## fluorinated monoclinic HfO2(-111), with 18.3 F per nm², ligand transfer F* + SiHCl(CH3)2 → H* + SiFCl(CH3)2, which hands H to a top Hf atom (originally bonded to 5 F and 3 O), 1.31 nm² cell
r2SCAN+rVV10 results
remark: this method missed its lab check on barriers; the starting site has a lower form; the surface is metastable, as it has a lower form
energy barrier from the adsorbed state: 1.13 eV
energy of the TS referenced to the separated reactants: 0.48 eV
reverse activation barrier relative to the adsorbed products: 0.24 eV

## AlN, sulfur on the nitrogen site, N↑ − N↓ equivalent to 0 μB at q = +1 and 1 μB at q = 0
DFT (r2SCAN) results
remark: this method missed its lab check
trap level E<sub>t</sub> − E<sub>v</sub> (0/+): 4.66 eV
donor ionization energy (0/+): 0.25 eV

## a-SiO<sub>2</sub> surface at a coverage of 4.1 F nm⁻², etch step (*O)3SiF + HCl(g) → (*O)2SiClF + *OH (HCl breaking the Si-O back bond), site: Si, initial bonds: F 1.56 Å, O 1.61 Å, O 1.62 Å, O 1.64 Å, bond broken: 1.64 Å, cell area: 1.45 nm²
RPBE//r2SCAN+rVV10 results
remark: r2SCAN+rVV10 missed its lab check on barriers; one patch of a glass that a learned potential made; one site of one small amorphous model; the surface is metastable, as it has a lower form
activation energy E<sub>a</sub> with respect to the adsorbed reactant state: 1.46 eV
ΔE‡ measured from the separated reactants: 1.55 eV
backward barrier: 2.25 eV
ΔE‡_overall (maximum of E<sub>j</sub> − E<sub>i</sub> with state j after state i): 1.55 eV

## MgO, platinum on the magnesium site, charge 0, spin 1, about Oh symmetry, nucleus: Mg with 6 O at 2.10 to 2.12 Å, 2.99 Å from the atom with the most spin, mean of 12 alike
DD-PBE0 on HSE06 geometries results
remark: the isotropic part lacks core polarization
²⁵Mg Fermi contact term a<sub>iso</sub>: 0.38 MHz
axial component b of the ²⁵Mg hyperfine tensor (A<sub>∥</sub> = A<sub>iso</sub> + 2b): -0.12 MHz

## bismuth cluster containing 2 atoms, supported on aluminum(111), lowest-energy geometry found, no chemical reaction with the support
r2SCAN+rVV10 results
remark: this method missed its lab check
binding energy per atom relative to isolated adatoms (positive = bound): -0.10 eV
energy to remove one atom from the cluster as an isolated adatom: -0.19 eV
E<sub>bind</sub> per atom, free-atom reference (positive = stable): 2.75 eV

## bare TiN(100), ordered monolayer of the carboxylic acid C12H25NO2 (R-COOH → RCOO* + ½ H2, R = 11-aminoundecyl), 4.48 molecules per nm², 2 per cell
rev-vdW-DF2 results
remark: this kind of calculation missed its lab check
d<sub>SAM</sub> (top uncoated-surface atom to top adsorbate atom, excl. H): 14.6 angstrom

## bare GaN(10-10), ordered monolayer of the phosphonic acid C11H25O3P (R-PO(OH)2 → RPO3H* + H*, R = undecyl, H* on a surface anion), 2.43 molecules per nm², 2 per cell
rev-vdW-DF2 results
remark: protons moved, so the layer isn't quite the equation's product
count of tail torsion angles in the gauche state: 1 per cell
average number of bonds between adsorbate and surface, N<sub>b</sub>: 2 per molecule
average length of the bonds between the molecule's oxygen and surface gallium: 1.86 angstrom

## P vacancy near the interface of Al<sub>2</sub>O<sub>3</sub> on InP(001) with In surface termination, 1.9 Å into the InP from interface 2, the lower cation-terminated (001) face of InP against Al2O3, at a site bonded to 4 In
HISS results
remark: one site in one model; the same calculation in HSE06 missed its lab check
effective correlation energy U for defect charge q = -2: -0.08 eV